Calculated properties

crystal  space group  method  formation energy [eV/atom]
PbGeS2  P2_1/c  r2SCAN+rVV10  -0.48